Computed values

| Compound | Symmetry | Functional | Calculated absorption onset relative to the band gap [eV] | Direct absorption onset at α = 10 μm⁻¹ [eV] | Direct contribution to the absorption coefficient at 589 nm [per μm] | Ideal solar conversion efficiency of a 0.5 micron thick PV cell without phonon-assisted absorption [%] |
|---|---|---|---|---|---|---|
| CuCd3Br8 | C2/m | r2SCAN+rVV10 shifted to the HSE06 gap | 0.05 | 4.27 | 0.00 | 18.7 |
| TlBaPb2Cl8 | Pmmm | r2SCAN+rVV10 shifted to the HSE06 gap | 0.08 | 0.90 | 12 | 14.7 |
| K2Hg3Si2S8 | C2 | r2SCAN+rVV10 shifted to the HSE06 gap | 0.91 | 3.59 | 0.00 | 1.5 |
| Ag3CuCl4 | I-42m | r2SCAN+rVV10 shifted to the HSE06 gap | 0.47 | 4.11 | 0.28 | 12.9 |
| HfNI | R-3m | r2SCAN+rVV10 shifted to the HSE06 gap | 1.44 | 3.46 | 0.00 | 1.5 |
| NaMnPaN3 | C2/m | r2SCAN shifted to the HSE06 gap | 0.13 | 2.50 | 5.5 | 27.0 |
| ReTe2 | P-1 | r2SCAN+rVV10 shifted to the HSE06 gap | 0.42 | 1.75 | 25 | 20.5 |
| Li5SbSe4 | Immm | r2SCAN shifted to the HSE06 gap | 0.40 | 2.74 | 5.3 | 18.1 |
| MgCr2S4 | P-3m1 | r2SCAN+rVV10 shifted to the HSE06 gap | 0.88 | 2.51 | 0.00 | 8.2 |
| Li3PuS3 | R-3 | r2SCAN shifted to the HSE06 gap | 0.20 | 4.12 | 0.00 | 10.3 |
| CaBi2Se4 | R-3m | r2SCAN shifted to the HSE06 gap + SOC | 0.14 | 1.59 | 21 | 17.7 |
| MgHgSe2 | P2_1/m | r2SCAN+rVV10 shifted to the HSE06 gap | 0.07 | 2.32 | 7.2 | 30.1 |
| K2LaCeTe4 | P2/m | r2SCAN+rVV10 shifted to the HSE06 gap | 1.01 | 3.64 | 0.00 | 5.5 |
| Sr2CdBiAs | Cmc2_1 | r2SCAN shifted to the HSE06 gap + SOC | 0.26 | 1.90 | 15 | 9.6 |
| RbNaPaS3 | P2_1/m | r2SCAN+rVV10 shifted to the HSE06 gap | 0.11 | 2.07 | 11 | 18.2 |
| SrCaCu2H6 | C2/c | r2SCAN shifted to the HSE06 gap | 0.21 | 3.15 | 0.00 | 14.5 |
| CaIn2Se4 | I422 | r2SCAN+rVV10 shifted to the HSE06 gap | 0.17 | 3.07 | 0.00 | 10.3 |
| TlIn4Cl5 | I4/m | r2SCAN+rVV10 shifted to the HSE06 gap | 0.01 | 2.90 | 3.9 | 22.8 |
| Cs2CeI4Br2 | C2/m | r2SCAN+rVV10 shifted to the HSE06 gap | 0.36 | 2.56 | 0.00 | 15.1 |
| Ag2TiTe3O12 | C2/m | r2SCAN shifted to the HSE06 gap | 0.69 | 4.12 | 0.00 | 3.0 |
| BiMgIrO6 | P-31c | r2SCAN shifted to the HSE06 gap | 0.00 | 0.90 | 31 | 28.6 |
| Cs4Cd2PbSn | Amm2 | r2SCAN shifted to the HSE06 gap + SOC | 0.27 | 1.43 | 52 | 17.6 |
| CsRh5S8 | C2/m | r2SCAN shifted to the HSE06 gap | 0.35 | 1.85 | 21 | 21.2 |
| Ni2CoV3(PO4)6 | P1 | r2SCAN+U shifted to the HSE06 gap | 0.03 | 2.56 | 0.51 | 18.1 |